First-principles data

Task: estimate the r²SCAN result for BaSrBi<sub>4</sub>O<sub>12</sub> (#12) (under biaxial strain of -0.8% in the (001) plane).
Answer: longest Bi–neighbour distance in the first coordination sphere 2.132 angstrom and perpendicular strain ε<sub>⊥</sub> along the (001) normal 0.878 %

Q: What does HSE06 give for Ba<sub>2</sub>Bi<sub>2</sub>O<sub>5</sub> (#46) (-4.5% biaxial strain in (001), no Poisson relaxation) (remark: doubtful: two programs disagree under PBEsol)?
A: The longest Bi–neighbour distance in the first coordination sphere is 2.545 angstrom.

Task: estimate the HSE06 result for Li<sub>6</sub>TaBiO<sub>8</sub> (#42) (-3% uniaxial strain parallel to [010]).
Answer: longest Bi–neighbour distance in the first coordination sphere 2.196 angstrom and average lateral strain 0.742 %

Task: estimate the GGA-PBEsol result for CuBiW<sub>2</sub>O<sub>8</sub> (#1) (P = 5 GPa).
Answer: longest Bi–neighbour distance in the first coordination sphere 2.336 angstrom and ΔV/V -6.133 %

Task: estimate the GGA-PBEsol result for Sr<sub>2</sub>CaBi<sub>2</sub> (#36) (under biaxial strain of +2% in the (001) plane).
Answer: longest Bi–neighbour distance in the first coordination sphere 3.685 angstrom and perpendicular strain ε<sub>⊥</sub> along the (001) normal -3.544 %

Task: estimate the HSE06 result for LuBiO4 (P21/c) (+1% uniaxial strain along [001]).
Answer: longest Bi–neighbour distance in the first coordination sphere 2.140 angstrom

Task: estimate the r²SCAN result for perovskite SrBiO<sub>3</sub> (under biaxial strain of +1.5% in the (010) plane).
Answer: longest Bi–neighbour distance in the first coordination sphere 2.362 angstrom and perpendicular strain ε<sub>⊥</sub> along the (010) normal -1.295 %